Simulation summary

Task: estimate the LC-ωPBE-D3(BJ)/SMD//B3LYP-D4 result for the scission by aqueous OH⁻ of the Ti–N bond in a TiF3-NHTi(OH)3 cluster modeling the oxidized surface of titanium nitride (explicit solvation by 3 extra waters, 1 molar etchant, hydrolytic mechanism) (remark: this method missed its lab check; no saddle was found, so a constrained structure stands in for it; includes the metal's uptake of water; the metal may hold too few waters; forms with a further bridge, which can be much lower, were left out).
Answer: Gibbs energy of the transition state relative to the separated reactants (Ti-N breaks, 25 °C) -112.6 kJ/mol

Task: estimate the PBE0-D3(BJ)/SMD//B3LYP-D4 result for the aqueous oxidation of the Ge-Ge bond of GeH3-GeH3 (a cluster model of germanium) by H2O2 (3 extra explicit waters, c(etchant) = 1 mol/L, oxidation in one step) (remark: this method missed its lab check).
Answer: Gibbs energy of the transition state relative to the separated reactants (2 Ge-O bonds form, Ge-Ge breaks and O-O breaks, 25 °C) 162.3 kJ/mol

Q: What does r²SCAN-D4/SMD//B3LYP-D4 give for the aqueous oxidation of the Si-H bond of Si-H on the dimer of a nine-atom cage cut from Si(100) and capped with H (a cluster model of silicon) by peracetic acid (3 further explicit waters, etchant at 1 mol/L, one-step oxidation) (remark: this method missed its lab check)?
A: The Gibbs energy of the transition state relative to the separated reactants (Si-O forms, H-O forms, Si-H breaks, O-O breaks and H transfer, 25 °C) is 86.0 kJ/mol.

Q: What does ωB97M-V/SMD//B3LYP-D4 give for the aqueous oxidation of the Ge-H bond of Ge(GeH3)3-H (a cluster model of germanium) by H2O2 with F⁻ (extra explicit H2O: 3, etchant: 1 M and preassociated, oxidation: single-step) (remark: this method missed its lab check; probably too high, as this functional overestimates saddles with a long O-O bond)?
A: The Gibbs energy of the transition state relative to the separated reactants (Ge-O forms, H-O forms, Ge-H breaks, O-O breaks and H transfer, 25 °C) is 156.4 kJ/mol.

Task: estimate the ωB97M-V/SMD//B3LYP-D4 result for oxidation of the Ge-H bond of Ge(SiH3)3-H (SiGe cluster model) by peracetic acid(aq) with HF(aq) (extra explicit H2O: 3, etchant: 1 M and preassociated, oxidation: single-step) (remark: this method missed its lab check; probably too high, as this functional overestimates saddles with a long O-O bond).
Answer: Gibbs energy of the transition state relative to the separated reactants (Ge-O forms, H-O forms, Ge-H breaks and O-O breaks, 25 °C) 127.3 kJ/mol

Task: estimate the LC-ωPBE-D3(BJ)/SMD//B3LYP-D4 result for the aqueous cleavage of the Zr-O bond of Zr(OH)3-OZr(OH)3 (a cluster model of ZrO2) by water (helped by NH3) (3 further explicit waters, etchant at 1 mol/L, hydrolysis) (remark: this method missed its lab check; in ωB97M-V/SMD it lies below a neighboring minimum, so is no barrier from that side; includes the metal's uptake of water; the metal may hold too few waters; forms with a further bridge, which can be much lower, were left out).
Answer: Gibbs energy of the transition state relative to the separated reactants (Zr-O breaks, 25 °C) -50.2 kJ/mol

Q: What does ωB97M-V/C-PCM//B3LYP-D4 give for acidic W–O hydrolysis (cluster: WO2(OH)-OWO2OH, model for: WO3, etchant: aq. H3O⁺) (+1 explicit H2O, [etchant] = 1 M, hydrolytic route) (remark: this method missed its lab check; in ωB97M-V/SMD it lies below a neighboring minimum, so is no barrier from that side; includes the metal's uptake of water; the metal may hold too few waters; with so few waters the separated reactants lie too high, so the etchant seems too reactive; forms with a further bridge, which can be much lower, were left out)?
A: The Gibbs energy of the transition state relative to the separated reactants (W-O breaks, 25 °C) is 39.3 kJ/mol.

Task: estimate the ωB97M-V/C-PCM//B3LYP-D4 result for the wet-chemical oxidation of silicon by an aqueous HCl/H2O2 mixture as modeled at the Si-Si bond of the SiH2(SiH3)-SiH3 cluster (extra explicit H2O: 3, etchant: 1 M and preassociated, oxidation: single-step) (remark: this method missed its lab check).
Answer: Gibbs energy of the transition state relative to the separated reactants (2 Si-O bonds form, Si-Si breaks, O-O breaks and 2 H transfers, 25 °C) 139.4 kJ/mol

Q: What does ωB97M-V/SMD//B3LYP-D4 give for peroxyacetic acid oxidation of the Ge-Ge bond in Ge(SiH3)2(OH)-GeH3, a cluster model of SiGe, in water (3 extra explicit waters, c(etchant) = 1 mol/L, oxidation in one step) (remark: this method missed its lab check)?
A: The Gibbs energy of the transition state relative to the separated reactants (2 Ge-O bonds form, Ge-Ge breaks, O-O breaks and H transfer, 25 °C) is 123.8 kJ/mol.

Q: What does ωB97M-V/C-PCM//B3LYP-D4 give for aqueous-phase Si–Br bond breaking induced by the OH⁻ ion in Si(SiH3)3–Br (model cluster for halogen-etched silicon) (microsolvated by 4 additional H2O, c(etchant) = 1 mol/L, direct path without an adduct) (remark: this method missed its lab check; no saddle was found, so a constrained structure stands in for it)?
A: The Gibbs energy of the transition state relative to the separated reactants (Si-O forms, Si-Br breaks and H transfer, 25 °C) is 32.7 kJ/mol.

Task: estimate the ωB97M-V/SMD//B3LYP-D4 result for the aqueous cleavage of the Si-N bond of Si(SiH3)3-NHSiH3 (a cluster model of silicon-rich nitride) by H3PO4 (3 further explicit waters, etchant at 1 mol/L, direct path with no adduct) (remark: this method missed its lab check; no saddle was found, so a constrained structure stands in for it).
Answer: Gibbs energy of the transition state relative to the separated reactants (Si-O forms and Si-N breaks, 25 °C) 56.5 kJ/mol

Task: estimate the LC-ωPBE-D3(BJ)/SMD//B3LYP-D4 result for H3O⁺-assisted cleavage of the Ge–Si bond by HF in water for the GeH2(OH)-SiH3 cluster model of SiGe (direct mechanism with no adduct intermediate, 3 additional explicit waters, preformed etchant complex at 1 mol/L) (remark: this method missed its lab check).
Answer: Gibbs energy of the transition state relative to the separated reactants (Ge-F forms, Ge-Si breaks and 3 H transfers, 25 °C) 181.1 kJ/mol and Gibbs energy of the product complex relative to the separated reactants (25 °C) -10.4 kJ/mol

Q: What does r²SCAN-D4/SMD//B3LYP-D4 give for the aqueous cleavage of the Ti-N bond of Ti(OH)3-NHTi(OH)3 (a cluster model of the oxidised surface of a nitride of Ti) by water (helped by NH3) (explicit solvation by 3 extra waters, 1 molar etchant, hydrolytic mechanism) (remark: this method missed its lab check; includes the metal's uptake of water; the metal may hold too few waters; forms with a further bridge, which can be much lower, were left out)?
A: The Gibbs energy of the transition state relative to the separated reactants (Ti-N breaks, 25 °C) is -33.1 kJ/mol.

Q: What does ωB97M-V/C-PCM//B3LYP-D4 give for the aqueous oxidation of the Ge-H bond of GeH2(SiH3)-H (a cluster model of SiGe) by peracetic acid with HF (3 further explicit waters, etchant at 1 mol/L, its parts already together, one-step oxidation) (remark: this method missed its lab check; probably too high, as this functional overestimates saddles with a long O-O bond)?
A: The Gibbs energy of the transition state relative to the separated reactants (Ge-O forms, H-O forms, Ge-H breaks and O-O breaks, 25 °C) is 136.1 kJ/mol.

Task: estimate the ωB97M-V/SMD//B3LYP-D4 result for oxidation of the Ge-H bond of GeH2(GeH3)-H (Ge cluster model) by H2O2(aq) with HCl(aq) (extra explicit H2O: 3, etchant: 1 M and preassociated, oxidation: single-step) (remark: this method missed its lab check; probably too high, as this functional overestimates saddles with a long O-O bond).
Answer: Gibbs energy of the transition state relative to the separated reactants (Ge-O forms, H-O forms, Ge-H breaks and O-O breaks, 25 °C) 129.3 kJ/mol